Calculated properties

| Crystal | Symmetry | Method | Remark | Energy difference ΔE with respect to the C2/m phase [meV/atom] |
|---|---|---|---|---|
| niobium(IV) oxide (NbO<sub>2</sub>) | I4<sub>1</sub>/amd | PBE | doubtful: it includes the strain energy of another functional's geometry | 16.61 |
| Ta<sub>2</sub>S<sub>5</sub> | I4/mmm | RPBE | doubtful: it includes the strain energy of another functional's geometry | 171.8 |
| Ba2BiTaO6 | R-3 | PBE | - | 0.40 |
| InVO4 | Cmcm | TPSS | doubtful: it includes the strain energy of another functional's geometry | -20.75 |